Calculated properties

formula; system; method; remark; zero-point correction to the forward barrier (with hydrogen) [eV]; zero-point correction to the forward barrier (with deuterium) [eV]; zero-point correction to the reverse barrier (with hydrogen) [eV]; zero-point correction to the reverse barrier (with deuterium) [eV]; zero-point correction to the reaction energy (with hydrogen) [eV]; zero-point correction to the reaction energy (with deuterium) [eV]
intact O site in the near-interface region of HfO2 on Si(001); 0.3 Å into the amorphous HfO2 from interface 1, the upper (001) face of Si against HfO2, total charge +1, reaction: H in a bond of the channel → H on the interface's O; r2SCAN; "one path at one site in one model; more than one step, with one saddle converged; only H's modes are counted; not checked against measurements"; -0.088; -0.062; -0.207; -0.146; 0.119; 0.084
regular As-As bond near the Al2O3/As-terminated In0.5Ga0.5As(001) interface; 1.2 Å into the In0.5Ga0.5As from interface 1, the upper As-terminated (001) face of In0.5Ga0.5As against Al2O3, total charge 0, reaction: among the atoms of As-As + NH3, a step that breaks As-Al, O-Al and N-H and forms As-H; r2SCAN; "one path at one site in one model; a more direct path may be much lower; the reactants have a lower arrangement; the products have a lower arrangement; only H's modes are counted; not checked against measurements"; -0.208; -0.147; -0.075; -0.053; -0.133; -0.094